DFT results

InGa5N6 (P3m1) was studied in DFT-HSE06, where its calculated band gap equals 2.0 eV.
Cu2InPd4Sn (Cmmm) was studied in DFT-PBEsol, where its calculated band gap equals 0.0 eV.
As3Cd2KMg2 (R-3m) was studied in DFT-PBEsol (remark: doubtful: the gap is so narrow that the bands may be crossed or inverted), where its calculated band gap equals 0.1 eV.
AlGeMg2P (P21/m) was studied in LAK, where its calculated band gap equals 0.0 eV.
LaNi4Y3 (Cm) was studied in DFT-r2SCAN, where its calculated band gap equals 0.0 eV.
LuCoIrGe2 (I-4m2) (-0.75% biaxial strain in the (001) plane) was studied in DFT-r2SCAN, where its calculated band gap equals 0.0 eV.
Within DD-r2SCANH, ordered Ba0.5Sr0.5I0.5Cl1.5 (R3m) is found to have a calculated band gap of 7.3 eV.
ordered Ge0.25Si0.75 (P2/m) was studied in DFT-HSE06, where its calculated band gap equals 1.1 eV.